Task: estimate the r2SCAN result for chalcopyrite CaGeN2.
Answer: relative total energy ΔE in the α-NaFeO2 structure 309 meV/atom

Q: What does r2SCAN give for In2SiTe (I-42d)?
A: The relative total energy ΔE in the α-NaFeO2 structure is 202 meV/atom.